Computed values

r2SCAN+rVV10 predicts that orthorhombic Tl₂LaBr₅ (#62) has an enthalpy of formation of -1.66 eV/atom.

r2SCAN+U predicts that Ca8Cr3IrV4O24 (P-1) has an enthalpy of formation of -2.76 eV/atom.

DFT (r2SCAN) predicts that ZrNb4 (I4/m) has an enthalpy of formation of 0.05 eV/atom.

DFT (r2SCAN) gives LiMgPdSn-type TiVCrAl an enthalpy of formation of -0.34 eV/atom.

PBE0 gives orthorhombic Cs₂Er₂WO₄(AsO₄)₂ (#19) an enthalpy of formation of -2.42 eV/atom.

r2SCANh predicts that orthorhombic Cs₂LiTaO₄ (#36) has an enthalpy of formation of -2.52 eV/atom.

r2SCAN+rVV10 gives (BF3)(CF4)2(ClO2F) (P1) an enthalpy of formation of -1.86 eV/atom.

DFT (r2SCAN) gives monoclinic HBO₂ (#4) an enthalpy of formation of -1.97 eV/atom. In experiments on HBO2 (phase not stated), the formation enthalpy is -794.25 kJ/mol (298.15 K).

DFT (r2SCAN) predicts that orthorhombic ScTi₃C₄ (#65) has an enthalpy of formation of -0.80 eV/atom.

optB86b-vdW predicts that monoclinic TaSe₂ (#12) has an enthalpy of formation of -0.81 eV/atom.

r2SCAN+rVV10 gives orthorhombic Tl₂SnTeS₂ (#63) an enthalpy of formation of -0.43 eV/atom.

DFT (r2SCAN) gives Cu7S3Cl4 (P3m1) an enthalpy of formation of -0.48 eV/atom.

HSE06+D3 predicts that monoclinic ordered CdSnSb₁.₅As₀.₅ (#5) has an enthalpy of formation of -0.03 eV/atom.

DFT (r2SCAN) gives orthorhombic ZnBeO₂ (#33) an enthalpy of formation of -2.27 eV/atom.

DFT (r2SCAN) predicts that rhombohedral NiBe₂ (#160) has an enthalpy of formation of -0.21 eV/atom.

DFT (r2SCAN) predicts that tetragonal ZrMnCo₄ZnSn (#123) has an enthalpy of formation of -0.12 eV/atom.

r2SCAN+U gives rhombohedral Ca₃WO₆ (#148) an enthalpy of formation of -3.06 eV/atom. Experimentally, Ca3WO6 (P21/c) has a formation enthalpy of -2933 kJ/mol (298 K).

DFT (r2SCAN) predicts that hexagonal V₅Ge₃ (#193) (without spin polarization) has an enthalpy of formation of -0.35 eV/atom. In the lab, V5Ge3 (tetragonal, I4/mcm) shows a formation enthalpy of -331.8 kJ/mol (298 K).

DFT (r2SCAN) predicts that orthorhombic CoAsS (#61) has an enthalpy of formation of -0.48 eV/atom.

DFT (r2SCAN) predicts that orthorhombic PtSnS (#29) has an enthalpy of formation of -0.66 eV/atom.

r2SCAN+rVV10 predicts that cubic Mg₂GeS₄ (#227) has an enthalpy of formation of -1.08 eV/atom.

r2SCAN+rVV10 predicts that tetragonal YBiTe (#129) has an enthalpy of formation of -1.20 eV/atom.

DFT (r2SCAN) predicts that tetragonal HgAsP (#92) has an enthalpy of formation of 0.03 eV/atom.

r2SCANh gives scheelite-type NaReO₄ an enthalpy of formation of -1.94 eV/atom. As measured, it has a formation enthalpy of -249.4 kcal/mol (298 K).

DFT (PBEsol) predicts that orthorhombic MgAl₂S₄ (#74) has an enthalpy of formation of -1.19 eV/atom.

DFT (r2SCAN) predicts that hexagonal Cr₂MoCN₂ (#194) has an enthalpy of formation of -0.44 eV/atom.

DFT (r2SCAN) predicts that trigonal Cu₅Zn₃FeS₉ (#157) has an enthalpy of formation of -0.54 eV/atom.

DFT (PBEsol) gives hexagonal Ti₃SiB₄ (#187) an enthalpy of formation of -1.00 eV/atom.

hybrid DFT (HSE06) gives triclinic Al₆WO₁₂ (#1) an enthalpy of formation of -2.85 eV/atom.

r2SCANh predicts that cubic In₆RuSi₂O₈ (#225) has an enthalpy of formation of -1.73 eV/atom.

B3LYP predicts that tetragonal Ti₉Sn₄O₂₆ (#141) has an enthalpy of formation of -2.81 eV/atom.

DFT (r2SCAN) predicts that matlockite-type BiOI has an enthalpy of formation of -1.05 eV/atom.